Compound, Space group, Functional, Result
Mg2AlVO6, R3, r²SCAN, formation energy from the elements -2.87 eV/atom
rhombohedral Tl2Cu3(AsF6)F6, No. 166, r²SCAN+U+rVV10, per-atom electron population of the occupied As(4s) states 0.6; barycentre of the filled part of the As 4s band referenced to the Fermi energy -13.99 eV; per-atom electron population of the occupied As(4p) states 0.9; barycentre of the filled part of the As 4p band referenced to the Fermi energy -10.22 eV; per-atom electron population of the occupied F(2p) states 5.5; barycentre of the filled part of the F 2p band referenced to the Fermi energy -6.60 eV